Simulation summary

formula & symmetry & theory & remark & total magnetic moment per atom [μB/atom] \\
\hline
tetragonal Ti$_3$ZrGe$_2$ & I4mm & DFT-r2SCAN & - & 0.00 \\
cubic TiAg$_3$Te$_4$ & P-43m & DFT-r2SCAN & - & 0.00 \\
cubic FeCu$_5$O$_8$ & F-43m & r²SCAN+U & - & 0.21 \\
Li3Ga2 & R-3m & DFT-r2SCAN & - & 0.00 \\
BaB4O7 & Pnma & DFT-r2SCAN & - & 0.00 \\
orthorhombic AlIn$_{20}$Bi$_{11}$Se$_{48}$ & F222 & HSEsol & - & 0.00 \\
triclinic Bi$_{16}$WMg$_7$Ca$_{16}$ & P1 & r²SCAN+rVV10 & - & 0.00 \\
trigonal ZnIrTi & P-3m1 & DFT-r2SCAN & - & 0.00 \\
orthorhombic CrMgLuS$_4$ & Imma & DFT-r2SCAN & - & 0.00 \\
HfZr2N4 & Cmcm & r²SCAN+rVV10 & - & 0.00 \\
monoclinic Ni$_3$CoSi$_4$ & P2$_1$/m & r²SCAN-L & - & 0.00 \\
orthorhombic OsY$_4$Te & Pnma & r²SCAN+rVV10 & the magnetic order is undecided & 0.07 \\
NaAgBi & P-6m2 & r²SCAN+rVV10 & - & 0.00 \\
Pt5TlP & P4/mmm & DFT-r2SCAN & - & 0.00 \\
cubic VSi$_{28}$C$_3$ & I-43m & B3LYP & - & 0.08 \\
orthorhombic Cu$_2$Y$_2$O$_5$ & Pna2$_1$ & r²SCAN+U & the magnetic order is undecided & 0.00 \\
trigonal BiGeTe$_3$ & P-31m & DFT-HSE06 & - & 0.00 \\
orthorhombic GaNi$_2$Lu$_2$Ge$_3$ & Amm2 & DFT-PBEsol & - & 0.00 \\
Cu3MgFe2O8 & R-3m & r²SCAN+U+rVV10 & - & 0.36 \\
Bi4HgSe7 & P-3m1 & r²SCAN+rVV10 & - & 0.00 \\
monoclinic CuBaAs$_2$O$_7$ & P2$_1$/c & DFT-r2SCAN & - & 0.00 \\
tetragonal AgRbO & I4/mmm & DFT-HSE06 & - & 0.00 \\
trigonal Sn$_3$Sr$_9$O$_2$ & P-3m1 & r²SCAN+rVV10 & - & 0.00 \\
tetragonal In$_2$SbTe & P4/mmm & r²SCAN+rVV10 & - & 0.00 \\
tetragonal Ga$_2$CuAsS$_2$ & I-4m2 & DFT-HSE06 & - & 0.00 \\
orthorhombic Sc$_4$BS$_3$ & Cmmm & r²SCAN+rVV10 & - & 0.00 \\
tetragonal OsTa$_2$B$_2$ & P4/mnc & DFT-r2SCAN & - & 0.00 \\
tetragonal BiCdCs & P4/nmm & r²SCAN+rVV10 & - & 0.00 \\
orthorhombic Mo$_3$Sc$_2$Ge$_4$ & Pnma & DFT-r2SCAN & - & 0.00 \\
pyrochlore In$_2$Mn$_2$O$_7$ & - & DFT-r2SCAN & - & 0.55 \\
tetragonal VTaO$_4$ & I4$_1$md & r²SCAN+rVV10 & - & 0.33 \\
orthorhombic Ga$_4$Cu$_4$Ti$_3$ & Immm & DFT-r2SCAN & - & 0.00 \\